compound & space group & theory & remark & result & measured \\
\hline
Ru: the Ru(0001) surface with 2 C and 2 O added, structure 691966 & - & r2SCAN & - & energy relative to the starting structure -0.88 eV & - \\
RbNaS & No. 129 & r²SCAN+rVV10 & - & magnetization M 0.00 μB/atom & - \\
RbBaBiF$_{6}$ & No. 174 & r2SCAN & - & mean atomic volume 16.4 A^3/atom & - \\
GaAs with 50% GaP, doped with 10^18.55 cm⁻³ Be, grown at 1000 °C with anion share 0.57 and 10^−1 bar of hydrogen, annealed at 550 °C & - & r²SCAN & in holes, at the solubility limit & base-10 logarithm of the doping limit per cm³ 20.56 & - \\
Al2O3: α-Al2O3 with 1 C, 1 N and 1 O added, and 2 Al removed, in charge state −1, structure 1cff74 & - & PBEsol & - & energy relative to the starting structure -0.01 eV & - \\
yttria (Y$_{2}$O$_{3}$) & No. 167 & HSE06 & - & calculated E$_{g}$ 6.05 eV & Y2O3 (Ia-3): band gap 5.6 eV (approximate value) \\
Sn$_{2}$OIF & No. 67 & r²SCAN+rVV10 & - & crystallographic density D$_{x}$ 6.09 g cm⁻³; formation energy with respect to competing phases 39 meV per atom; atomisation energy per atom 3.87 eV atom⁻¹ & - \\
PbSnS$_{2}$ & No. 26 & r²SCAN+rVV10 & - & crystallographic density D$_{x}$ 6.42 g cm⁻³; formation energy with respect to competing phases -2 meV per atom; atomisation energy per atom 3.78 eV atom⁻¹ & PbSnS2 (teallite, Pnma): density 6.36 g/cm³ (measured specific gravity) \\
Ca$_{3}$Au(010) surface & No. 62 & PBE & - & work function φ 2.69 eV & - \\
CsPb$_{2}$F$_{5}$ & No. 140 & HSE06 & - & calculated E$_{g}$ 5.29 eV & - \\
CaMg$_{2}$Al$_{20}$ & No. 63 & r2SCAN & - & crystallographic density D$_{x}$ 2.55 g cm⁻³; formation energy with respect to competing phases 58 meV per atom; atomisation energy per atom 3.35 eV atom⁻¹; electronic density of states at the Fermi level N(E$_{F}$) 0.38 per eV per atom & - \\
SrTh$_{4}$N$_{5}$ & No. 129 & r²SCAN+rVV10 & - & crystallographic density D$_{x}$ 10.33 g cm⁻³; formation energy with respect to competing phases 39 meV per atom; atomisation energy per atom 6.85 eV atom⁻¹; electronic density of states at the Fermi level N(E$_{F}$) 0.30 per eV per atom & - \\